Computed values

## Al8PAs3Sb4 (space group C2), +0.75% uniaxial strain along [010]
MACE-MPA-0 (machine-learned potential) results
energy difference ΔE with respect to the unstrained lattice: 0.246 meV atom⁻¹
applied uniaxial stress (σ > 0 for tension): 0.410 GPa

## YIr$_2$In (space group P6$_3$/mmc), +4.5% uniaxial strain along [1-100], other dimensions held
PBEsol results
energy difference ΔE with respect to the unstrained lattice: 22.45 meV atom⁻¹
applied uniaxial stress (σ > 0 for tension): 8.041 GPa

## Zr6N (space group P-31m), -0.5% uniaxial strain along [11-20]
SevenNet-0 (machine-learned potential) results
energy difference ΔE with respect to the unstrained lattice: 0.048 meV atom⁻¹
applied uniaxial stress (σ > 0 for tension): -0.148 GPa

## HT-TiPtGe, -0.75% biaxial strain in the (001) plane
r2SCAN results
energy difference ΔE with respect to the unstrained lattice: 1.840 meV atom⁻¹
mean in-plane stress (negative in compression): -2.245 GPa

## SrMg5P4 (space group P-3m1), +1.5% shear strain between [11-20] and [0001]
PET-OMat-S (machine-learned potential) results
energy difference ΔE with respect to the unstrained lattice: 0.505 meV atom⁻¹
shear stress σ$_s$: 0.504 GPa

## Li2MgY3S6 (space group C2/m), +2.25% shear strain between [001] and [010]
PET-MAD-S 1.6 (machine-learned potential) results
energy difference ΔE with respect to the unstrained lattice: 1.094 meV atom⁻¹
shear stress σ$_s$: 0.798 GPa

## SrPbH$_2$O$_2$ClBr (space group P3m1), +0.8% uniaxial strain along [11-20]
CHGNet 0.3.0 (machine-learned potential) results
energy difference ΔE with respect to the unstrained lattice: 0.093 meV atom⁻¹
applied uniaxial stress (σ > 0 for tension): 0.186 GPa

## Sc$_2$OS$_2$ (space group P4/nmm), +3.6% biaxial strain in the (001) plane
r2SCAN results
energy difference ΔE with respect to the unstrained lattice: 28.05 meV atom⁻¹
mean in-plane stress (negative in compression): 6.864 GPa

## HfZrTi$_2$Nb$_4$Ge$_4$ (space group Amm2), +1% uniaxial strain along [100]
MACE-MPA-0 (machine-learned potential) results
energy difference ΔE with respect to the unstrained lattice: 1.427 meV atom⁻¹
applied uniaxial stress (σ > 0 for tension): 2.515 GPa

## Cs$_2$RbAsF$_6$ (space group Fm$\bar{3}$m), +1.2% biaxial strain in the (110) plane
MACE-MPA-0 (machine-learned potential) results
energy difference ΔE with respect to the unstrained lattice: 0.889 meV atom⁻¹
mean in-plane stress (negative in compression): 0.519 GPa

## IrNi$_5$ (space group C2/m), +1.6% uniaxial strain along [001], other dimensions held
PET-OMat-S (machine-learned potential) results
energy difference ΔE with respect to the unstrained lattice: 3.220 meV atom⁻¹
applied uniaxial stress (σ > 0 for tension): 5.481 GPa

## Ga$_2$SnTe (space group I$\bar{4}$2d), +1.5% uniaxial strain along [100]
PET-OMat-S (machine-learned potential) results
energy difference ΔE with respect to the unstrained lattice: 0.787 meV atom⁻¹
applied uniaxial stress (σ > 0 for tension): 0.528 GPa